## amorphous quaternary In-Ga-Sn-O oxide, In:Ga:Sn = 4:1:1 by atom count
r²SCAN results
remark: a learned potential made the glass; not checked against measurements
fraction of Ga atoms with coordination number 4: 48 %
fraction of Ga atoms with coordination number 5: 43 %
fraction of Ga atoms with coordination number 6: 8 %

## amorphous quaternary In-Ga-Zn-O oxide, In:Ga:Zn = 3:1:1 by atom count
r²SCAN results
remark: a learned potential made the glass
fraction of Ga atoms with coordination number 4: 62 %
fraction of Ga atoms with coordination number 5: 36 %
fraction of Ga atoms with coordination number 6: 3 %

## amorphous In_1Ga_5O_x
r²SCAN results
remark: a learned potential made the glass
fraction of Ga atoms with coordination number 4: 56 %
fraction of Ga atoms with coordination number 5: 39 %
fraction of Ga atoms with coordination number 6: 5 %

## amorphous InGaZnO4
r²SCAN results
remark: a learned potential made the glass
fraction of Ga atoms with coordination number 4: 69 %
fraction of Ga atoms with coordination number 5: 28 %
fraction of Ga atoms with coordination number 6: 3 %

## amorphous quaternary In-Ga-Zn-O oxide, In:Ga:Zn = 5:1:3 by atom count
r²SCAN results
remark: a learned potential made the glass
fraction of Ga atoms with coordination number 4: 77 %
fraction of Ga atoms with coordination number 5: 19 %
fraction of Ga atoms with coordination number 6: 4 %